Simulation summary

Crystal; Symmetry; Method; Result
intermetallic CaYNi2; P4/mmm; SG4; lowest zone-centre optic mode frequency (negative when imaginary) 97.17 cm^-1
TiCoPtAl; I-4m2; r2SCAN-L; atomic volume 13.7 A^3/atom